corundum (aluminum(III) oxide), Ca_Al-Cl_O, charge +2, spin 1, about C1 symmetry, nucleus: Ca with 7 O at 2.09 to 2.84 Å and 1 Cl at 2.50 Å, part of the defect, 4.04 Å from the atom with the most spin
functional: HSE
remark: the isotropic part lacks core polarization
isotropic ⁴³Ca hyperfine coupling a: -11.6 MHz
anisotropic ⁴³Ca hyperfine constant b (A∥ = a + 2b): -1.82 MHz

cubic yttrium sesquioxide, Ca_Y-Zr_Y, charge +1, spin 1/2, on the Y site with 6 O at a mean 2.28 Å and the Y site with 6 O at a mean 2.28 Å, about C1 symmetry, nucleus: Ca with 6 O at 2.34 to 2.50 Å, part of the defect, 2.5 Å from the atom with the most spin
functional: HSE
remark: the isotropic part lacks core polarization
isotropic ⁴³Ca hyperfine coupling a: 0.71 MHz
anisotropic ⁴³Ca hyperfine constant b (A∥ = a + 2b): -0.53 MHz